r²SCAN gives BaAu(SeO3)2 (C2/c) an average QTAIM atomic volume of Ba of 25.3 Å^3, an average QTAIM atomic volume of Au of 22.6 Å^3, an average QTAIM atomic volume of Se of 15.9 Å^3 and an average QTAIM atomic volume of O of 16.2 Å^3.

r²SCAN+rVV10 predicts that Mn2IrS6 (P-1, no. 2) has an average QTAIM atomic volume of Mn of 8.8 Å^3, an average QTAIM atomic volume of Ir of 14.8 Å^3 and an average QTAIM atomic volume of S of 22.4 Å^3.

r²SCAN predicts that cobalt arsenic sulfide (CoAsS) (P2_13, no. 198) has an average QTAIM atomic volume of Co of 10.3 Å^3, an average QTAIM atomic volume of As of 16.1 Å^3 and an average QTAIM atomic volume of S of 16.6 Å^3.

r²SCAN predicts that Ag6OF4 (Cc) has an average QTAIM atomic volume of Ag of 17.7 Å^3, an average QTAIM atomic volume of O of 12.0 Å^3 and an average QTAIM atomic volume of F of 12.5 Å^3.